Calculated properties

## L12 LaSn3 (Pm-3m), after r2SCAN structural relaxation
LAK results
ballistic conductance per area (across the (001) plane): 0.809 ×10¹⁵ S/m²
ballistic conductance per area (across the (110) plane): 0.786 ×10¹⁵ S/m²
ballistic conductance per area (across the (111) plane): 0.781 ×10¹⁵ S/m²

## alpha-Al2O3 (R-3c), interstitial Ir atom, total spin moment of 0 μB in the +3 charge state and 1 μB in the +2 charge state, with a metastable structure in the +2 charge state
r2SCAN results
remark: the same atoms are lower as another defect; the carrier changes its orbital on the way; such barriers missed their lab check, and real ones can be far lower
Marcus capture barrier (electron capture at charge +3): 0.32 eV
classical capture barrier from the configuration-coordinate curves (hole capture at charge +2): 0.66 eV
Marcus capture barrier (hole capture at charge +2): 0.54 eV

## freestanding (100)-oriented antipolar Pbca Hf0.5Zr0.5O2 thin film with a thickness of 6 cation layers, indexed using lattice parameters 10.0, 5.2 and 5.1 Å, alternating planes of hafnium and zirconium, uptake of 2 H2O per 27 Å² cell on each face
one-shot HSE06 on r2SCAN+rVV10 orbitals and geometries results
remark: not checked against measurements; sensitive to the arrangement of H
change in ionisation energy from the bare film (from the bulk band edge, mean of both faces): -0.50 eV

## layered hexagonal Al0.67Sc0.33N (layers constrained to be planar) doped with 6.25% Ca on the cation sublattice and charge-compensated by 2.08% vacancies on the N sublattice, no applied stress, one SQS realization with cell contents Al29Sc16Ca3N47
HSE06 on r2SCAN+rVV10 geometries results
remark: not checked against measurements
energy relative to the wurtzite phase: 63.0 meV per formula unit

## Al segregant at the Ta-terminated Cu(111)/WC-type TaN(0001) coincidence interface, lowest-energy site, one solute atom per 0.66 nm², 4:3 surface unit cell match, twist angle 30°, TaN strain -0.6% and -0.6%
r2SCAN results
remark: an idealized interface, with no sites tried inside the TaN
shortest Al-Cu distance from the solute: 2.37 Å
shortest Al-Ta distance from the solute: 2.86 Å
Voronoi volume of the Al solute: 12.5 Å³

## C2H4 adsorbed on amorphous SiO2 with 4.1 OH per nm², coverage 0.69 per nm², reacted: 1 of its C on 1 Si, 1 of its C on 1 O, inserted into a surface bond, and in the surface 1 Si-O bond opened
ωB97M-V//r2SCAN+rVV10 results
remark: the same calculation in r2SCAN+rVV10 missed its lab check; one small patch, and a learned potential made the glass; the surface is metastable, as it has a lower form; other products may be lower
reactive adsorption energy from the gas (negative if exothermic): -0.47 eV

## amorphous In-Ga-Zn oxide (In:Ga:Zn = 3:1:1), O atom (neighbours Ga at 1.88 Å (which has 4 O), In at 2.10 Å (4 O), In at 2.12 Å (5 O); 2.56 Å from the defect) at an O vacancy (charge +2; the missing O was bonded to 3 In; nearest metals In at 2.6 Å, In at 2.6 Å, In at 2.7 Å, In at 3.1 Å and In at 3.5 Å)
LAK ΔSCF on r2SCAN geometries results
remark: not checked against measurements; a learned potential made the glass; without the cell's charged background, about 0.2 eV higher per unit of positive charge
core-level O 1s binding-energy shift (relative to its element's mean in the defect-free film): 0.84 eV

## gaseous IrO2Cl, name: chlorodioxoiridium
r2SCAN-D4//ωB97X-D3(BJ) results
electronic energy of the triplet relative to the singlet: 0.40 eV

## wurtzite GaN (P63mc), B on Ga's site next to interstitial N, charge +2, spin 1/2, about Cs symmetry, nucleus: N with 2 N at 1.39 Å and 1 B at 1.45 Å, part of the defect and with the most spin
DD-PBE0 on HSE06 geometries results
isotropic ¹⁴N hyperfine coupling a: 33.1 MHz
axial ¹⁴N hyperfine coupling b (A∥ = a + 2b): 32.5 MHz
quadrupole coupling eQVzz/h of ¹⁴N: 4.09 MHz
net spin on the atom (in its Voronoi cell): 0.517 electrons

## gas-phase reaction Rh(iPr-amd)(CO)2 → Rh(CO)2 + iPr-amd, iPr-amd: N,N'-diisopropylacetamidinato
a collision-limit estimate on CCSD(T)//PBE0-D3(BJ) results
remark: not checked against measurements
log10 of an upper bound on the high-pressure rate constant in s⁻¹ (200 °C): -24.5
log10 of an upper bound on the high-pressure rate constant in s⁻¹ (300 °C): -16.5
log10 of an upper bound on the high-pressure rate constant in s⁻¹ (400 °C): -10.9

## the aqueous half-reaction [VCl2(H2O)4]⁺ + e⁻ ⇌ [VCl2(H2O)4]
LC-ωPBE-D3(BJ)/SMD//B3LYP-D4 with no outer waters and a literature proton hydration energy results
remark: the same calculation in ωB97M-V/SMD missed its lab check; the method's mean absolute error on like measurements is 0.44 V
standard reduction potential vs SHE: 0.23 V

## SiHCl3 on the Ru(0001) surface covered by one monolayer of H occupying fcc threefold hollows, not dissociated, surface concentration 0.99E14 cm-2
r2SCAN+rVV10 results
remark: not checked against measurements
adsorption energy (negative if bound): -0.42 eV

## third transition state (TS3) in the mechanism by which H2SO4 breaks the In–P bond of In(OH)2(H2O)-PH2 (a cluster representing InP) in water, 3 further explicit waters, etchant at 1 mol/L, its parts already together, a path on which the metal first binds the new group; at this point: In-P breaks
B3LYP-D4/C-PCM results
In-P distance (bond to the leaving group): 3.689 Å
magnitude of the imaginary frequency: 53 cm-1

## rutile SnO2 (P42/mnm), vacancy of Sn, charge -3, spin 1/2, about C1 symmetry, nucleus: Sn with 6 O at 1.94 to 2.10 Å, 4.74 Å from the atom with the most spin
r2SCAN on HSE06 geometries results
remark: the isotropic part lacks core polarization
isotropic ¹¹⁹Sn hyperfine coupling a: 22.5 MHz
axial ¹¹⁹Sn hyperfine coupling b (A∥ = a + 2b): -1.83 MHz

## polar dissociation of an isolated SiCl2(NH3) molecule to SiCl(NH3)⁺ and Cl⁻ by electron impact
r2SCAN-D4//ωB97X-D3(BJ) results
remark: not checked against measurements
thermochemical threshold energy at 0 K: 7.15 eV

## substrate-free ZrO2 film with a thickness of 2 cation layers, cut parallel to the (010) plane of the polar Pca21 crystal, polar axis: c, adsorbed H2O: 2 per face, cell area: 27 Å²
r2SCAN+rVV10 results
remark: not checked against measurements
spacing between cation layers 1 and 2 (counted from the surface, mean of both faces): 2.323 Å

## conversion of adsorbed CHCHCHCHCC and adsorbed oxygen into adsorbed CHCCHCHCC and adsorbed OH on Mo(110)
rev-vdW-DF2 results
remark: this method missed its lab check; a lower path, on which other bonds change too, may exist
activation barrier from the separately adsorbed reactants: 1.68 eV

## otherwise H-covered Si(001)-2×1, reaction Si2H6(g) → SiH3* + SiH3* (dissociative adsorption; SiH3 goes to the P atom and SiH3 to the Si atom) at the two atoms of one dimer (bare Si and bare P), 2.36 nm² cell
HSE06-D3(BJ)//r2SCAN+rVV10 results
remark: not checked against measurements; its electronic state is in doubt
reaction energy (from the separated reactants to the product): -1.16 eV

## N on O's site in amorphous InGaZnO4 (cooled at 270 K/ps), at an O site originally bonded to Ga at 1.90 Å, Zn at 1.98 Å, Zn at 2.05 Å, In at 2.19 Å
r2SCAN results
remark: a learned potential made the glass; not checked against measurements, and a related check on crystals missed; the RPA puts such levels lower in energy; one site in one model
transition level below conduction band (+1/-1): 0.62 eV

## CdI2-type HfS2, O atom occupying a S lattice site, atoms exchanged with reservoirs of the pure elements
HSE06 results
remark: not checked against measurements
formation energy with Fermi level in mid gap: -2.36 eV
most stable charge with Fermi level in mid gap: 0.00 e
formation energy with Fermi level at valence band top (charge 0): -2.36 eV

## cleavage of bromine from surface-bound SiBr2I, with SiBrI and Br both staying adsorbed, on NbSi2(10-12) terminated by silicon
RPBE//rev-vdW-DF2 results
activation barrier from the adsorbed reactant: 0.29 eV

## AlN:Be,Si (12.5 and 12.5 cat%, respectively), layered hexagonal structure with the layers fixed flat, no applied stress, one SQS realization with cell contents Al36Be6Si6N48
r2SCAN+rVV10 results
effective coordination number of Al: 4.5
mean bond length of Al: 1.928 Å
effective coordination number of Si: 4.3
mean bond length of Si: 1.808 Å
effective coordination number of Be: 3.4
mean bond length of Be: 1.798 Å

## hydrogen–iridium neutral-atom pair in isolation, lowest-energy electronic solution found
scalar-relativistic r2SCAN results
highest occupied orbital energy (0.07 Å apart): -5.81 eV
highest occupied orbital energy (0.1 Å apart): -5.86 eV
highest occupied orbital energy (0.125 Å apart): -5.87 eV
highest occupied orbital energy (0.15 Å apart): -5.86 eV
highest occupied orbital energy (0.2 Å apart): -5.85 eV
highest occupied orbital energy (0.25 Å apart): -5.85 eV

## Ge(100)-(2×1) surface made up of H–Ge–Ge–OH dimers with all OH groups on one side of the row, band of the symmetric C-H stretch of CH3 bonded to N (mixed with the C-H stretch of CH2 bonded to C and N; 3 modes per cell) at the reacting site after the step O-H* + Hf(NEtMe)4 → O-Hf(NEtMe)3* + HNEtMe, 1.3 nm² surface cell
r2SCAN+rVV10 results
remark: the product may have lower forms
mean length of the stretching bonds: 1.101 Å
Cartesian force constant between the bond's two atoms (along the bond): 27.4 eV/Å²
share of the named motion in the band: 74 %